Calculated properties

Se1 Zr1 [No. 63]
functional: hybrid DFT (HSE06)
remark: doubtful: it includes the strain energy of another functional's geometry
heat of formation: -1.47 eV per atom

Al7 Mg1 Y2 [No. 115]
functional: DFT (PBEsol)
remark: without LO-TO splitting
highest-frequency Γ mode without LO–TO splitting: 419 1/cm

Cd3 Se2 Sn3 Te4 [No. 12]
functional: MS-B86bl
cell volume per atom: 28.4 Å³/atom

La2ZrN3 [P-3m1]
functional: hybrid DFT (HSE06)
heat of formation: -1.49 eV per atom

As2 Lu1 O8 Sc1 [No. 82]
functional: hybrid DFT (HSE06)
cell volume per atom: 10.8 Å³/atom

Pd1 S2 Ti1 [No. 166]
functional: AM05
heat of formation: -0.87 eV per atom

AgGaGeO4 [I-4]
functional: TASK
remark: doubtful
directional harmonic mean hole mass ⟨1/mh*⟩⁻¹: 3.654 m₀

Ti3Sn [Pm-3m], -0.5% uniaxial strain along [111]
functional: HSEsol
remark: without LO-TO splitting
highest-frequency Γ mode without LO–TO splitting: 267 1/cm

Zn4SeTe3 [R3m]
functional: DFT (LDA)
Debye temperature (elastic): 243.0 K

Pd1 Si2 Ta2 [No. 71]
functional: PET-OMat-S (machine-learned potential)
frequency of the lowest Γ-point optical mode (negative values denote imaginary frequencies): 70.86 1/cm

Br1 I2 K2 Na1 [No. 71]
functional: vdW-DF
cell volume per atom: 40.1 Å³/atom

Ga2 In1 Se2 [No. 8], with the lattice vectors of InGa₂Te₂
functional: DFT (LDA)
DOS within ~0.2 eV of EF: 0.312 states/eV per atom

Mo1 Te4 Ti1 [No. 187]
functional: r2SCAN+rVV10
lattice parameter along the a axis: 3.641 angstrom
lattice constant c: 13.97 angstrom
crystal density: 6.776 g/cc
mean distance to the closest neighbouring atom: 2.751 angstrom

Al5 As2 Ga2 Sb5 [No. 160], uniaxial strain ε = +2.4% along [0001]
functional: DFT (PBEsol)
cell volume per atom: 27.5 Å³/atom

Cu4 Li1 Zr1 [No. 216]
functional: DFT (PBEsol)
remark: without LO-TO splitting
highest-frequency Γ mode without LO–TO splitting: 362 1/cm

HgInAt4 [I-4]
functional: DFT (r2SCAN)
heat of formation: -0.54 eV per atom